{"formula": "Nb4SiCN2", "sg": "I4/mmm", "xc": "revPBE", "remark": "doubtful: the cell and its end members may not have kept one structure", "enthalpy of mixing ΔH_mix from the P4/mmm end members Nb2CN and Nb2SiN [meV atom⁻¹]": 103.3}